First-principles data

4H-SiC, complex of a vacancy on the Si sublattice and a F atom occupying a C lattice site (V_Si–F_C), 4H phase, S = 3/2 center at the Si h site and C k site, net charge +2 e, local symmetry close to Cs
functional: r2SCAN on HSE06 geometries
remark: such values missed their lab check; a state with opposed spins is lower; not HSE06's ground state; not corrected for spin contamination; values under 150 MHz may be the supercell's
ZFS parameter D (spin-spin only): 1499 MHz
unsigned ZFS E value (electron spin dipolar term only): 1 MHz

cubic diamond (C), substitutional Al (Al_C), defect charge +1, total spin 1, approximate point group C3v
functional: hybrid DFT (HSE06)
remark: such values missed their lab check; probably depends on the cell's size; not corrected for spin contamination
ZFS parameter D (spin-spin only): 1227 MHz
unsigned ZFS E value (electron spin dipolar term only): 0.00 MHz

bixbyite In2O3, complex of a vacancy on the In sublattice and a Mg atom occupying an In lattice site (V_In–Mg_In), charge 0, spin 1, on the In site with 6 O at a mean 2.18 Å and the In site with 6 O at a mean 2.19 Å, about C1 symmetry
functional: r2SCAN on HSE06 geometries
remark: such values missed their lab check; not corrected for spin contamination
ZFS parameter D (spin-spin only): 51960 MHz
unsigned ZFS E value (electron spin dipolar term only): 374 MHz

BN (F-43m), interstitial N, charge +1, spin 1, about D2d symmetry
functional: hybrid DFT (HSE06)
remark: such values missed their lab check; not corrected for spin contamination
ZFS parameter D (spin-spin only): 7799 MHz
unsigned ZFS E value (electron spin dipolar term only): 0.00 MHz

α-quartz SiO2, C atom occupying an O lattice site (C_O), q = 0, S = 1, approximate C1 symmetry
functional: DD-PBE0 on HSE06 geometries
remark: such values missed their lab check; not corrected for spin contamination
ZFS parameter D (spin-spin only): 24168 MHz
unsigned ZFS E value (electron spin dipolar term only): 231 MHz

wurtzite ZnO, N at an interstitial site (N_i), defect charge +1, total spin 1, approximate point group Cs
functional: hybrid DFT (HSE06)
remark: such values missed their lab check; not corrected for spin contamination
ZFS parameter D (spin-spin only): 33695 MHz
unsigned ZFS E value (electron spin dipolar term only): 194 MHz

zinc blende GaP, phosphorus–gallium divacancy (V_P–V_Ga), defect charge +2, total spin 1, approximate point group Cs
functional: hybrid DFT (HSE06)
remark: such values missed their lab check; not corrected for spin contamination; values under 150 MHz may be the supercell's
ZFS parameter D (spin-spin only): 832 MHz
unsigned ZFS E value (electron spin dipolar term only): 122 MHz

ZnGaInO4 (P2/m), complex of a vacancy on the In sublattice and a N atom occupying an O lattice site (V_In–N_O), Ga/Zn row ordering, q = 0, S = 1, In site (6 O neighbors, mean distance 2.19 Å) and O site (1 Ga + 3 In neighbors, mean distance 2.15 Å), near-C1 symmetry
functional: r2SCAN on HSE06 geometries
remark: such values missed their lab check; not corrected for spin contamination; values under 150 MHz may be the supercell's
ZFS parameter D (spin-spin only): 33204 MHz
unsigned ZFS E value (electron spin dipolar term only): 110 MHz